DFT results

1. (Mg, Ti) co-doped layered hexagonal AlN with 16.7% Mg and 16.7% Ti on the cation sites, layers held flat, clamped to the wurtzite phase's (0001) plane at -2% biaxial strain, one quasi-random Al32Mg8Ti8N48 cell: r²SCAN+rVV10 ECN of N 3.4, average bond length of N 1.824 angstrom
2. (Mg, Zr) co-doped layered hexagonal AlN with 16.7% Mg and 16.7% Zr on the cation sites, layers held flat, clamped to the wurtzite phase's (0001) plane at -1% biaxial strain, one quasi-random Al32Mg8Zr8N48 cell: r²SCAN+rVV10 ECN of N 3.4, average bond length of N 1.871 angstrom
3. layered hexagonal (held flat) AlN with Zn on 16.7% of the cation sites and Si on 16.7% of the cation sites, clamped to the wurtzite phase's (0001) plane at +2% biaxial strain, one quasi-random Al32Zn8Si8N48 cell: r²SCAN+rVV10 ECN of N 3.5, average bond length of N 1.845 angstrom
4. rs-Al0.67Sc0.33N doped with 8.33 cation% Si and 8.33 anion% C, stress-free, one quasi-random Al28Sc16Si4C4N44 cell: r²SCAN+rVV10 ECN of N 5.5, average bond length of N 2.075 angstrom, ECN of C 4.7, average bond length of C 2.058 angstrom
5. (Zn, W) co-doped layered hexagonal GaN with 37.5% Zn and 12.5% W on the cation sites, layers held flat, stress-free, one quasi-random Ga24Zn18W6N48 cell: r²SCAN+rVV10 (remark: an electronic state is unsure) ECN of N 3.6, average bond length of N 1.963 angstrom
6. layered hexagonal (held flat) GaN with Zn on 16.7% of the cation sites and Ti on 16.7% of the cation sites, clamped to the wurtzite phase's (0001) plane at 0% biaxial strain, one quasi-random Ga32Zn8Ti8N48 cell: r²SCAN+rVV10 ECN of N 3.2, average bond length of N 1.873 angstrom
7. Li-Ti co-doped wurtzite GaN with 8.33% Li and 16.7% Ti on the cation sites, stress-free, one quasi-random Ga36Ti8Li4N48 cell: r²SCAN+rVV10 ECN of N 3.9, average bond length of N 1.946 angstrom
8. zinc blende GaN co-doped with 16.7% Mg and 16.7% Ge on the cation sites, stress-free, one quasi-random Ga32Mg8Ge8N48 cell: r²SCAN+rVV10 ECN of N 3.9, average bond length of N 1.943 angstrom
9. (Sr, Ti) co-doped layered hexagonal GaN with 4.17% Sr and 4.17% Ti on the cation sites, layers held flat, stress-free, one quasi-random Ga44Sr2Ti2N48 cell: r²SCAN+rVV10 ECN of N 3.5, average bond length of N 1.953 angstrom
10. zinc blende AlN co-doped with 16.7% Be and 16.7% Sn on the cation sites, stress-free, one quasi-random Al32Be8Sn8N48 cell: r²SCAN+rVV10 ECN of N 3.9, average bond length of N 1.900 angstrom
11. B1-phase GaN with Mg occupying 25% and Mo occupying 8.33% of cation sites, stress-free, one quasi-random Ga32Mg12Mo4N48 cell: r²SCAN+rVV10 ECN of N 5.6, average bond length of N 2.107 angstrom
12. zb-AlN supercell whose cation sublattice is 8.33% silicon and whose anion sublattice is 8.33% carbon, stress-free, one quasi-random Al44Si4C4N44 cell: r²SCAN+rVV10 ECN of N 4.0, average bond length of N 1.888 angstrom
13. (Zn, Ti) co-doped layered hexagonal AlN with 8.33% Zn and 8.33% Ti on the cation sites, layers held flat, clamped to the wurtzite phase's (0001) plane at +3% biaxial strain, one quasi-random Al40Zn4Ti4N48 cell: r²SCAN+rVV10 ECN of N 4.1, average bond length of N 1.911 angstrom